rhombohedral Zn3CdS3Se in R3m, #160, -1% [0001] uniaxial strain; HSE06@PBE; computed band-gap energy 2.5 eV
orthorhombic Ga2YLuO6 in Imm2, #44, at the lattice parameters of LuYAl2O6; B3LYP+D3(BJ)-ATM; computed band-gap energy 6.6 eV
cubic NbTa in Pm-3m, #221; r2SCAN; computed band-gap energy 0.0 eV
hexagonal WNbB4 in P-6m2, #187; SCAN; computed band-gap energy 0.0 eV